When Ca2Pt2Cd [Immm] is calculated with PBEsol + SOC, the temperature coefficient of resistance (TCR) at room temperature is 0.35 % per K, the electrical resistivity at 77 K is 2.4 μΩ-cm, the resistivity of a 8 nm nanowire along the most favorable of the three axes at room temperature is 21 μΩ-cm, the electronic mean free path λ at room temperature weighted by contribution to the current is 14 nm, the Drude relaxation time at room temperature is 19 fs and the Wiedemann–Franz electronic thermal conductivity at room temperature is 59 W m-1 K-1.